Simulation summary

Crystal  Symmetry  Method  Formation energy from the elements [eV per atom]  experimental value
rutile TiO2  -  optB88-vdW  -3.32  formation enthalpy -944.75 kJ/mol (rutile, 298.15 K, oxygen combustion calorimetry)
1T-ZrSe2  P-3m1  revTPSS  -1.41  -
Mg2Cu  Fddd  r2SCAN+D4  -0.07  formation enthalpy -28.8 kJ/mol (298 K)
calcite-type FeBO3  R-3c  B3LYP  -2.19  -
PrRu4P12  Im-3  r2SCANh  -0.80  -
Ti2AlN MAX phase  -  HSEsol  -1.35  -
Li3N  P6/mmm  r2SCAN0  -0.44  formation enthalpy -165 kJ/mol (298 K)
FeB-type LaSi  Pnma  HSE  -0.83  formation enthalpy -0.65 eV/atom (298 K)
MnBr2  P-3m1  r2SCAN+D4  -1.25  formation enthalpy -384.9 kJ/mol, or -1.33 eV/atom (hexagonal, 298 K)
rock-salt KBr  Fm-3m  GGA-PBEsol  -1.74  formation enthalpy -394 kJ/mol (298 K)
NaLuS2  R-3m  LAK  -2.10  -
Rb2Zn3(SeO3)4  P21/c  revPBE+D3  -1.16  -